DFT results

- monoclinic Li2C2O4 (P2_1/c, No. 14): DFT (r2SCAN) stiffness coefficient c44 14.9 GPa, stiffness coefficient c55 27.9 GPa, stiffness coefficient c66 33.7 GPa, stiffness coefficient c15 3.3 GPa, stiffness coefficient c25 -0.1 GPa, stiffness coefficient c35 37.2 GPa
- rhombohedral RbNaB2Cl8 (R-3m, No. 166): r2SCAN+rVV10 electric field gradient Vzz at Rb 0.78 ×10²¹ V/m², (Vxx − Vyy)/Vzz at the Rb site 0.00, Rb quadrupolar coupling magnitude 2.52 MHz, highest ν_NQR(Rb) 1.26 MHz, electric field gradient Vzz at Na -0.45 ×10²¹ V/m², (Vxx − Vyy)/Vzz at the Na site 0.00
- orthorhombic Sr2YAlS5 (Cmc2_1, No. 36): DFT (r2SCAN) electric field gradient Vzz at Y 1.08 ×10²¹ V/m², (Vxx − Vyy)/Vzz at the Y site 0.72, electric field gradient Vzz at Al -1.71 ×10²¹ V/m², (Vxx − Vyy)/Vzz at the Al site 0.65, Al quadrupolar coupling magnitude 6.07 MHz, highest ν_NQR(Al) 1.70 MHz
- trigonal CsSrUCl6 (P-31c, No. 163): hybrid DFT (HSE06) calculated Eg (direct) 3.31 eV